DFT results

Task: estimate the r²SCAN+rVV10 result for the (0001) surface of HfRhBi (space group P63mc).
Answer: surface energy σ 0.72 J/m2